second transition state in the aqueous cleavage of the Zn-O bond of Zn(OH)(H2O)2-OIn(OH)2(H2O) (a cluster model of an oxide of In, Ga, Zn or Sn, such as IGZO or ITO) by HF2⁻, 3 further explicit waters, etchant at 1 mol/L, a path on which the metal first binds the new group; at this point: Zn-O breaks by ωB97M-V/SMD//B3LYP-D4 -> IAO charge on the central Zn atom 1.57 e, leaving-oxygen IAO charge -0.95 e